## Si0.5Ge0.5(100) surface with each dimer's Si bearing OH and its Ge bearing H, on alternate sides of the dimer row, reaction O-[C3H9Si]* + MoCl5 → O-MoCl4* + [C3H9Si]Cl at a full inhibitor layer of (dimethylamino)trimethylsilane (bound by SiMe3(NMe2) + H* → SiC3H9* + C2H7N; 3.3 per nm²), surface cell area 1.22 nm²
optB88-vdW//r2SCAN+rVV10 results
remark: not checked against measurements; one random arrangement of the alloy
reaction energy to the fully separated products, referenced to the separated reactants: -0.68 eV

## clean W(110) surface, reaction [C4H9S]* + WF6 → F* + [C4H9S]WF5* at a full inhibitor layer of butanethiol (bound by BuSH → C4H9S* + ½ H2; 6.1 per nm²), less one molecule per cell,, surface cell area 1.48 nm²
rev-vdW-DF2//r2SCAN+rVV10 results
remark: not checked against measurements; the reference layer relaxed to a lower form
reaction energy from the separated reactants to the adsorbed products: -1.19 eV
reaction energy to the fully separated products, referenced to the separated reactants: 2.43 eV

## hydroxylated monoclinic ZrO2(-111), with 4.5 bridging OH per nm², reaction O-H* + Zr(NMe2)4 → O-Zr(NMe2)3* + HNMe2 (Zr(NMe2)4 = tetrakis(dimethylamido)zirconium) at a full inhibitor layer of butanethiol (bound by BuSH + OH* → C4H9S* + H2O; 3.0 per nm²), 1.33 nm² cell
HSE06-D3(BJ)//r2SCAN+rVV10 results
remark: not checked against measurements; other bonds change too
reaction energy from the separated reactants to the adsorbed products: -1.10 eV
reaction energy to the fully separated products, referenced to the separated reactants: -1.58 eV

## clean TiN(100), reaction Ru(tmm)(CO)3 → Ru(tmm)(CO)2* + CO* (Ru(tmm)(CO)3 = tricarbonyl(trimethylenemethane)ruthenium) at a full inhibitor layer of benzaldehyde (bound by benzaldehyde → benzaldehyde*; 2.2 per nm²), less one molecule per cell,, surface cell area 1.78 nm²
optB88-vdW//r2SCAN+rVV10 results
remark: not checked against measurements
reaction energy from the separated reactants to the adsorbed products: -0.79 eV

## clean Co(0001) surface, reaction Hf(NEtMe)4 → C12H31HfN4* + H* (by C-H scission; Hf(NEtMe)4 = tetrakis(ethylmethylamido)hafnium), surface cell area 1.47 nm²
RPBE//r2SCAN+rVV10 results
remark: not checked against measurements
reaction energy from the separated reactants to the adsorbed products, with the surface annealed: 1.24 eV

## clean Cu(111) surface, reaction [C5H7O2]* + Ru(PhEt)(Et-chd) → [C5H7O2]Ru(PhEt)* + Et-chd (Ru(PhEt)(Et-chd) = (1-ethyl-1,4-cyclohexadiene)(ethylbenzene)ruthenium) at a full inhibitor layer of acetylacetone (enol) (bound by Hacac → C5H7O2* + ½ H2; 2.7 per nm²), surface cell area 1.48 nm²
optB88-vdW//r2SCAN+rVV10 results
remark: not checked against measurements
reaction energy to the fully separated products, referenced to the separated reactants: -0.31 eV

## non-crystalline HfO2 with 6.7 surface OH groups per square nanometer, reaction [C6H5O3P]H* + Hf(NMe2)4 → [C6H5O3P]Hf(NMe2)3* + HNMe2 (Hf(NMe2)4 = tetrakis(dimethylamido)hafnium) at a full inhibitor layer of phenylphosphonic acid (bound by PhPO3H2 + OH* → PC6H5O3* + H* + H2O; 3.3 per nm²), less one molecule per cell,, surface cell area 1.19 nm²
optB88-vdW//r2SCAN+rVV10 results
remark: not checked against measurements; one patch of a glass that a learned potential made; the reference layer relaxed to a lower form
reaction energy from the separated reactants to the adsorbed products: -2.21 eV
reaction energy to the fully separated products, referenced to the separated reactants: -2.04 eV

## non-crystalline SiO2 with 4.1 surface OH groups per square nanometer, reaction O-[C3H9Si]* + Cu(hfac)2 → O-Cu(hfac)* + [C3H9Si]hfac (Cu(hfac)2 = bis(hexafluoroacetylacetonato)copper) at a full inhibitor layer of (dimethylamino)trimethylsilane (bound by SiMe3(NMe2) + H* → SiC3H9* + C2H7N; 2.8 per nm²), less one molecule per cell,, surface cell area 1.45 nm²
optB88-vdW//r2SCAN+rVV10 results
remark: not checked against measurements; one patch of a glass that a learned potential made; the slab has a lower form
reaction energy from the separated reactants to the adsorbed products: 0.55 eV
reaction energy to the fully separated products, referenced to the separated reactants: 1.22 eV

## amorphous Al2O3 with 7.2 OH per nm², reaction [C8H17O3P]H* + MoO2Cl2 → [C8H17O3P]MoO2Cl* + HCl at a full inhibitor layer of octylphosphonic acid (bound by OctPO3H2 → OctPO3H2*; 4.5 per nm²), less one molecule per cell,, 1.11 nm² cell
rev-vdW-DF2//r2SCAN+rVV10 results
remark: not checked against measurements; a chelated product may be lower; one patch of a glass that a learned potential made; the reference layer relaxed to a lower form; the slab has a lower form
reaction energy to the fully separated products, referenced to the separated reactants: 0.39 eV

## Mo(110), with half a layer of O in threefold hollows (2×1), reaction MoCl5 → MoCl4* + Cl* at a full inhibitor layer of (dimethylamino)trimethylsilane (bound by SiMe3(NMe2) → SiC3H9* + C2H6N*; 1.1 per nm²), less one molecule per cell,, 1.82 nm² cell
rev-vdW-DF2//r2SCAN+rVV10 results
remark: not checked against measurements; other bonds change too
reaction energy from the separated reactants to the adsorbed products: -3.83 eV

## hydroxylated wurtzite ZnO(0001) (5.6 bridging OH/nm²), reaction O-H* + HfCl4 → O-HfCl3* + HCl at a full inhibitor layer of aniline (bound by aniline + OH* → C6H6N* + H2O; 4.9 per nm²), less one molecule per cell,, surface cell area 1.44 nm²
HSE06-D3(BJ)//r2SCAN+rVV10 results
remark: not checked against measurements; other bonds change too; the polar slab has an unscreened field; the reference layer relaxed to a lower form
reaction energy to the fully separated products, referenced to the separated reactants: 0.52 eV

## amorphous MoO3 with 4.1 OH/nm² (model of the native oxide on Mo), reaction C4H10O3P* + H2 → BuPO3H2 + H* at a full inhibitor layer of butylphosphonic acid (bound by BuPO3H2 + OH* → PC4H10O3* + H2O; 3.4 per nm²), surface cell area 1.46 nm²
ωB97M-V//r2SCAN+rVV10 results
remark: r2SCAN+rVV10 missed its lab check on layers' densities and losses; one patch of a glass that a learned potential made; the reference surface relaxed to a lower form
reaction energy to the fully separated products, referenced to the separated reactants: 1.87 eV